Simulation summary

ωB97X-D3(BJ) gives the gas-phase oxidative addition Rh(EtCp) + H2S → RhH(EtCp)(SH) a Hirshfeld charge on the Rh in the first reactant of 0.23 e, a S-H distance (reacting bond in the second reactant) of 1.34 Å, a S-H Mayer bond order (reacting bond in the second reactant) of 0.99 and a Hirshfeld charge on the S in the second reactant of -0.13 e.
ωB97X-D3(BJ) gives the gas-phase oxidative addition Rh(MeCp) + HBr → RhH(MeCp)Br a Hirshfeld charge on the Rh in the first reactant of 0.23 e, a Br-H distance (reacting bond in the second reactant) of 1.42 Å, a Br-H Mayer bond order (reacting bond in the second reactant) of 0.99 and a Hirshfeld charge on the Br in the second reactant of -0.10 e.